Simulation summary

tetragonal PdTiHf2N (space group P4/mmm) | DFT-r2SCAN | real dielectric function ε1(633 nm) 4.6 | Im(ε) at 633 nm 17